First-principles data

Task: estimate the DD-RSH-CAM result for the point defect H_i in InSiTe3 [P-31m, No. 162].
Answer: transition level (−1/+1) above Ev 0.87 eV and transition level (−1/+1) below Ec 0.17 eV

Task: estimate the hybrid DFT (HSE06) result for the point defect Sb_Sn in O3SnTi [P2_1/m, No. 11] (remark: further charges may be stable).
Answer: donor level (0/+1) above Ev 2.17 eV, donor level (0/+1) below Ec 0.92 eV, transition level (−3/0) above Ev 2.84 eV and transition level (−3/0) below Ec 0.25 eV

Task: estimate the hybrid DFT (HSE06) result for the point defect Mg_Ga in Ga6O14Sr5 [P2_1/c, No. 14] (reduced coordinates (0.27, 0.09, 0.75), position 4e).
Answer: acceptor level (−1/0) above Ev 0.79 eV and acceptor level (−1/0) below Ec 3.97 eV

Task: estimate the hybrid DFT (HSE06) result for F on O's site in Sr2PO3N [Pnma] (site 4c at 0.5 0.25 0.57).
Answer: transition level (−1/+1) above Ev 3.16 eV and transition level (−1/+1) below Ec 2.09 eV